DFT results

orthorhombic ZnInNS (#29); r2SCAN; magnetic moment per atom 0.00 μB per atom
TiTaWGeC2 (P63mc); r2SCAN; magnetic moment per atom 0.00 μB per atom
ZrNb2AlC2 (Cmcm); r2SCAN; magnetic moment per atom 0.00 μB per atom
Y2BiInTa2O12 (P2/c); r2SCAN; magnetic moment per atom 0.00 μB per atom
LuMo2SiC (Cmcm); r2SCAN; magnetic moment per atom 0.00 μB per atom
NdPtAl3 (I4mm); r2SCAN (remark: 4f moments left out); magnetic moment per atom 0.00 μB per atom
Ba3LaN2Br (R3m); r2SCAN+rVV10 (remark: the magnetic order is undecided); magnetic moment per atom 0.05 μB per atom
Tl2Hg4Zn3Sn3O16 (P2); r2SCAN; magnetic moment per atom 0.00 μB per atom